Computed values

Compound & Case & Theory & Remark & Result \\
\hline
hydroxylated bixbyite In2O3(111), with 3.4 bridging OH per nm² & surface In atom (bonded to 5 O, and to N of the adsorbate; 1.6 Å below the adsorbate-free surface's top heavy atom) beside reacted Hf(NMe2)4 (turned into C8H25HfN4 (with H from the slab, on In and O)), coverage 0.56 per nm² & HSE06 ΔSCF on r2SCAN+rVV10 geometries & its lab check passed, but had no case like this; other products may be lower & In 3d5/2 core-level shift with respect to the substrate line 0.23 eV \\
clean C54 TiSi$_2$(001) surface & In atom (bonded to Si of the surface) of reacted InCl3 (split into In (on Si) and 3 × Cl (on Ti)), at a coverage of 0.64/nm² & r2SCAN ΔSCF on r2SCAN+rVV10 geometries & not checked against measurements; the thin slab distorts; the surface is metastable, as it has a lower form; other products may be lower & work-function-corrected In 3d5/2 binding energy shift vs. In with 3 bonded Cl neighbours in InCl$_3$ vapour (Φ of the adsorbate-free surface added) -5.00 eV; In 3d5/2 binding-energy shift excluding final-state relaxation, with the pre-adsorption surface work function added (reference: In bonded to 3 Cl in gas-phase InCl$_3$) -2.41 eV; final-state (FS) term of the In 3d5/2 CLS (ref. In bound to 3 Cl in InCl$_3$ gas, adsorbate-free surface WF added) -2.59 eV \\
bare InAs(110) surface & surface In atom (bonded to 3 As, and to Cl of the adsorbate; 0.3 Å below the adsorbate-free surface's top heavy atom) beside the adsorbed product of the step TiCl4 → TiCl3* + Cl*, at a coverage of 0.64/nm² & PBEsol ΔSCF on r2SCAN+rVV10 geometries & its lab check passed, but had no case like this; the product may have lower forms & In 3d5/2 core-level shift with respect to the substrate line 0.09 eV \\